First-principles data

formula; symmetry; case; method; remark; result
α-Al2O3; -; La_{Al}–Si_{Al} complex, charge 0, spin 1/2, about C1 symmetry, nucleus: O with 2 Al at 1.71 to 1.80 Å and 1 La at 2.09 Å, 2.35 Å from the atom with the most spin; PBEsol on HSE06 geometries; this charge is never the stable one; "¹⁷O hyperfine coupling (Axx + Ayy + Azz)/3 -90.3 MHz; anisotropic part b of the ¹⁷O hyperfine interaction (A∥ = a_iso + 2b) -13.4 MHz; oxygen-17 quadrupole coupling constant (QCC) 3.03 MHz; net spin within the atom's Voronoi cell 0.106 electrons"
monoclinic O2Zr; -; La_{Zr}–Nb_{Zr} complex, charge -1, spin 1/2, about C1 symmetry, nucleus: O with 1 Nb at 2.04 Å and 2 Zr at 2.10 to 2.14 Å, 2.04 Å from the atom with the most spin; DD-PBE0 on HSE06 geometries; -; "¹⁷O hyperfine coupling (Axx + Ayy + Azz)/3 3.15 MHz; anisotropic part b of the ¹⁷O hyperfine interaction (A∥ = a_iso + 2b) -3.65 MHz; oxygen-17 quadrupole coupling constant (QCC) -1.66 MHz; net spin within the atom's Voronoi cell 0.031 electrons"
HfO4Zr; Pc, No. 7; point defect Ag_{Hf}, polar orthorhombic phase, Hf and Zr in alternate (001) planes, charge -2, spin 1/2, about C1 symmetry, nucleus: O with 2 Zr at 2.12 to 2.19 Å, 1 Hf at 2.19 Å and 1 Ag at 2.21 Å, 2.21 Å from the atom with the most spin; HSE06; -; "¹⁷O hyperfine coupling (Axx + Ayy + Azz)/3 -43.9 MHz; anisotropic part b of the ¹⁷O hyperfine interaction (A∥ = a_iso + 2b) -15.0 MHz; net spin within the atom's Voronoi cell 0.088 electrons; s-projected spin magnetization within the atom's PAW sphere 0.006 electrons; PAW-sphere p spin population of the atom 0.076 electrons"
ferroelectric orthorhombic HfO2; -; O_{i}–O_{i} complex, charge +1, spin 1/2, about C1 symmetry, nucleus: O with 3 Hf at 2.07 to 2.16 Å, 2.63 Å from the atom with the most spin; r²SCAN on HSE06 geometries; "this charge is never the stable one; the electron may be partly the host's own; in a test radical the isotropic part was over 25% off the all-electron value"; "¹⁷O hyperfine coupling (Axx + Ayy + Azz)/3 -5.10 MHz; anisotropic part b of the ¹⁷O hyperfine interaction (A∥ = a_iso + 2b) -3.41 MHz"
MgO; Fm-3m; B on Mg's site next to F on O's site, charge -1, spin 1/2, about Cs symmetry, nucleus: O with 5 Mg at 1.95 to 2.06 Å, 2.56 Å from the atom with the most spin, mean of 2 alike; PBEsol on HSE06 geometries; -; "¹⁷O hyperfine coupling (Axx + Ayy + Azz)/3 -23.3 MHz; anisotropic part b of the ¹⁷O hyperfine interaction (A∥ = a_iso + 2b) -2.76 MHz; oxygen-17 quadrupole coupling constant (QCC) 1.20 MHz; net spin within the atom's Voronoi cell 0.024 electrons"
monoclinic Ga2O3; -; S_{O}–V_{O} complex, charge +1, spin 1/2, on the O site with 3 Ga at a mean 1.91 Å and the O site with 3 Ga at a mean 1.91 Å, about C1 symmetry, nucleus: O with 3 Ga at 1.84 to 1.95 Å, 1.86 Å from the atom with the most spin; PBEsol on HSE06 geometries; this charge is never the stable one; "¹⁷O hyperfine coupling (Axx + Ayy + Azz)/3 -51.9 MHz; anisotropic part b of the ¹⁷O hyperfine interaction (A∥ = a_iso + 2b) -10.1 MHz; oxygen-17 quadrupole coupling constant (QCC) 6.60 MHz; net spin within the atom's Voronoi cell 0.067 electrons"
tetragonal O3SrTi; I4/mcm, No. 140; point defect Pd_{Ti}, charge -1, spin 1/2, about C1 symmetry, nucleus: O with 1 Ti at 1.89 Å, 1 Pd at 2.00 Å and 4 Sr at 2.63 to 2.89 Å, 2.0 Å from the atom with the most spin; HSE06; some of the distortion may be the host's own; "¹⁷O hyperfine coupling (Axx + Ayy + Azz)/3 -16.6 MHz; anisotropic part b of the ¹⁷O hyperfine interaction (A∥ = a_iso + 2b) -2.71 MHz; oxygen-17 quadrupole coupling constant (QCC) -5.33 MHz; asymmetry parameter η 0.04; net spin within the atom's Voronoi cell 0.012 electrons; s-projected spin magnetization within the atom's PAW sphere 0.002 electrons"
alpha-quartz SiO2; P3221; Ge on Si's site next to S on O's site, charge +1, spin 1/2, about C1 symmetry, nucleus: O with 2 Si at 1.62 to 1.63 Å, 3.04 Å from the atom with the most spin; HSE06; -; "¹⁷O hyperfine coupling (Axx + Ayy + Azz)/3 -12.3 MHz; anisotropic part b of the ¹⁷O hyperfine interaction (A∥ = a_iso + 2b) -4.56 MHz; oxygen-17 quadrupole coupling constant (QCC) -5.28 MHz; asymmetry parameter η 0.36; net spin within the atom's Voronoi cell 0.029 electrons; s-projected spin magnetization within the atom's PAW sphere 0.002 electrons"